Calculated properties

According to r2SCAN, In$_{2}$SnTi (space group #51) has a mass density of 7.32 g cm⁻³, a signed distance to the hull of all other phases (positive above) of 91 meV/atom, an atomisation energy per atom of 3.31 eV atom⁻¹ and a N(E$_{F}$) of 0.52 per eV per atom.

According to the learned potential PET-OMATPES, at its own relaxed structure and not DFT's, NiMoO4 (space group P312) has a MLIP-relaxed volume of 10.29 Å³ per atom, a MLFF-predicted E$_{form}$ after MLFF relaxation of -1.756 eV atom⁻¹ and a ML-potential decomposition energy (negative if stable, all structures relaxed with the same potential) of 64 meV/atom. Measurements on NiMoO4 (C2/m) find a formation enthalpy of -251.3 kcal/mol, or -1.816 eV/atom (298 K).

At the r2SCAN level, Au$_{2}$BaNbS$_{4}$ (space group #8) shows a formation energy from the elements of -1.10 eV atom⁻¹.

According to r2SCAN, AlGe4 (space group Cmcm) (no spin) has a mass density of 4.86 g cm⁻³, an atomisation energy per atom of 3.81 eV atom⁻¹ and a N(E$_{F}$) of 0.092 per eV per atom.

At the r2SCAN level, CaSi$_{2}$Sr$_{4}$ (space group #12) shows a net magnetic moment μ of 0.00 Bohr magnetons per atom.

According to r2SCAN, the (10$\bar{1}$) PbSn$_{2}$ surface (space group #12) has an electron work function of 4.14 eV.

According to r2SCAN, the (311) Bi$_{8}$Br$_{18}$Ca$_{21}$ surface (space group #225) (remark: may be polar) has a surface energy per unit area of 0.47 J m⁻².

According to r2SCAN, CoCrErSi$_{2}$ (space group #123) has a K$_{0}$ of 129 GPa.

According to the learned potential PET-MAD, at its own relaxed structure and not DFT's, BaAuInO4 (space group Pnna) has a MLIP-relaxed volume of 15.98 Å³ per atom, a MLFF-predicted E$_{form}$ after MLFF relaxation of -1.656 eV atom⁻¹ and a ML-potential decomposition energy (negative if stable, all structures relaxed with the same potential) of 44 meV/atom.

At the HSE06 level, MoN$_{6}$Tc$_{2}$Zn$_{2}$ (space group #1) shows a calculated E$_{g}$^dir of 0.67 eV.

According to r2SCAN+U, AgMnSbO4F2 (space group P21/c) has a formation energy from the elements of -1.72 eV atom⁻¹.

At the r2SCAN+D4 level, C$_{6}$H$_{4}$N$_{6}$Se$_{2}$ (space group #2) shows a calculated bandgap energy of 0.00 eV.

At the r2SCAN+U level, Fe3ScRh2O9 (space group P63/mcm) shows a formation energy from the elements of -1.78 eV atom⁻¹.

At the r2SCAN+U level, CoO$_{5}$Sr$_{2}$Y (space group #12) shows a net magnetic moment μ of 0.00 Bohr magnetons per atom.

At the r2SCAN level, N$_{2}$OSr$_{4}$ (space group #10) shows a maximum local magnetic moment of 0.25 Bohr magnetons, a saturation magnetization of 0.01 T, an absolute spin polarisation at the Fermi level of 43 % and an energy gain of the FM state over the most stable alternative spin configuration of -54 meV per magnetic atom.

According to r2SCAN, Ge$_{3}$MgMn$_{4}$ (space group #129) has a mass density of 5.81 g cm⁻³, a signed distance to the hull of all other phases (positive above) of 54 meV/atom, an atomisation energy per atom of 3.46 eV atom⁻¹ and a N(E$_{F}$) of 0.37 per eV per atom.

At the HSE06 level, Cs$_{6}$Ge$_{6}$MgSi$_{2}$ (space group #42) shows a volume per atom of 37.9 Å³ per atom.

At the r2SCAN level, Co$_{8}$Ge$_{3}$Mn$_{4}$P (space group #221) shows a shear modulus of 106 GPa and a tensile modulus of 274 GPa.

At the r2SCAN level, In$_{2}$N$_{3}$Sc$_{2}$ (space group #164) shows a formation energy from the elements of -1.22 eV atom⁻¹.

According to r2SCAN, the (100) surface of LiAl2H7 (space group C2/c) has a VBM depth below vacuum of 5.39 eV.

At the r2SCAN level, the (100) surface of FrRbKAs (space group F-43m) (remark: may be polar) shows a surface energy per unit area of 0.41 J m⁻².

At the a learned potential, on a structure that the potential relaxed and DFT didn't level, CuIn$_{4}$Sr (space group #63) shows a MLIP-relaxed volume (no DFT relaxation) of 23.69 Å³ per atom, a ΔE$_{f}$ with both energy and relaxation from an ML potential instead of DFT of -0.307 eV atom⁻¹ and a machine-learned force field energy above the hull of competing phases (MLFF-optimised geometry, not optimised by DFT) of -3 meV/atom.

At the r2SCAN level, the (11$\bar{2}$0) FLi$_{2}$O$_{3}$P surface (space group #148) shows a surface energy per unit area of 0.19 J m⁻².

According to r2SCAN, Ca2La6YNi3N9 (space group C2/m) (remark: the magnetic order is undecided) has a maximum local magnetic moment of 0.60 Bohr magnetons, a saturation magnetization of 0.07 T, an absolute spin polarisation at the Fermi level of 86 % and an energy gain of the FM state over the most stable alternative spin configuration of 3 meV per magnetic atom.

At the r2SCAN level, B$_{4}$In$_{3}$ (space group #12) shows a mass density of 5.74 g cm⁻³, an atomisation energy per atom of 4.51 eV atom⁻¹ and a N(E$_{F}$) of 0.20 per eV per atom.

At the r2SCAN+rVV10 level, BiC (space group #3) shows a formation energy from the elements of 0.02 eV atom⁻¹.

At the r2SCAN+rVV10 level, Ni2ZnAs2 (space group R3m) shows a volume per atom of 14.4 Å³ per atom.

According to r2SCANh, BiCs$_{2}$Cu$_{3}$S$_{4}$ (space group #198) has a calculated E$_{g}$^dir of 2.97 eV, a mass density of 4.29 g cm⁻³ and a signed distance to the hull of all other phases (positive above) of 61 meV/atom.

According to r2SCAN+rVV10, CdOI2 (space group P21/c) has a formation energy from the elements of -0.67 eV atom⁻¹.

At the r2SCAN+rVV10 level, Ir2WO7 (space group P-1) shows a volume per atom of 10.9 Å³ per atom.

According to GW (G₀W₀@r2SCAN), AgP$_{2}$ (space group #14) has a calculated bandgap energy of 1.15 eV.

According to r2SCAN, IrKO$_{4}$ (space group #141) has a mass density of 4.48 g cm⁻³, a signed distance to the hull of all other phases (positive above) of 146 meV/atom and an atomisation energy per atom of 4.10 eV atom⁻¹.